Calculated properties

r²SCAN molecular dynamics gives the recoil ejection of SiCl from the surface of (2×1)-reconstructed Si(100) surface with each dimer bearing one H and one OH, the latter always on the same side of the row, and then 3.4 × 10¹⁴ cm⁻² of Cl put in place of OH (kick along the outward normal to the group SiCl as a whole, which has 3 Si-Si bonds to the surface and whose Si lies 1.95 Å below the highest atom, 1.18 nm² cell at 0 K, one trajectory after a recoil of 10.19 eV) a rise of the SiCl (at 9.44 fs) of 0.52 Å, a rise of the SiCl (at 19.54 fs) of 1.02 Å, a rise of the SiCl (at 32.53 fs) of 1.56 Å, a rise of the SiCl (at 47.57 fs) of 2.06 Å, a rise of the SiCl (at 65.17 fs) of 2.56 Å and a rise of the SiCl (at 84.97 fs) of 3.02 Å.